We ran DD-RSH-CAM on CsCl-type barium telluride ((001) biaxial strain, ε = -0.5%) and found that its computed bandgap energy is 1.5 eV.
When monoclinic HgZnSeTe (Cc) is calculated with HSE, the computed bandgap energy is 0.9 eV.
We ran r²SCAN on trigonal lithium hexafluorobismuthate (P312) and found that its lattice parameter a is 4.988 Å, its length of lattice vector c is 4.780 Å, its theoretical density is 5.319 g/cc and its average nearest-neighbor distance ⟨dNN⟩ is 2.010 Å.
When tetragonal CdNbAu2 (P4/mmm) is calculated with SevenNet-0 (machine-learned potential) (remark: without LO-TO splitting), the maximum zone-center phonon frequency (no LO-TO splitting) is 154 cm^-1.
We ran GGA-PBEsol on tetragonal Rb2CaCl2I2 (I4/mmm) and found that its static dielectric constant ε0 is 8.
We ran SevenNet-l3i5 (machine-learned potential) on tetragonal YScCd (I4mm) and found that its single-crystal elastic constant C44 is 22.52 GPa, its isotropic Poisson ratio (VRH) is 0.334, its polycrystalline longitudinal sound velocity is 3.413 km s⁻¹, its transverse acoustic velocity vT in polycrystalline form is 1.705 km s⁻¹ and its elastic Debye temperature θD is 193.4 K.
When CaP4 (P21/c) is calculated with HSE, the computed direct band gap is 1.737 eV.
We ran HSE06+BSE on tetragonal NbSbP2O10 (P4mm) ((001) biaxial strain, ε = -1.6%) and found that its 589 nm refractive index with excitonic contributions included is 1.931.
When Ca8N2Bi2TeSe (Amm2) is calculated with r²SCAN, the directionally averaged hole effective mass (harmonic mean) is 0.282 m₀.
We ran HSE06+D3(BJ) on beta-SeO2 (Pmc21) (+0.8% biaxial strain in the (001) plane) (remark: without LO-TO splitting) and found that its maximum zone-center phonon frequency (no LO-TO splitting) is 964 cm^-1.
When orthorhombic Mn5Pt (Cmmm) is calculated with PBEsol+DMFT, the computed bandgap energy is 0.0 eV.
We ran DFT-LDA on monoclinic Sn2SSeTe2 (C2) and found that its computed bandgap energy is 0.4 eV.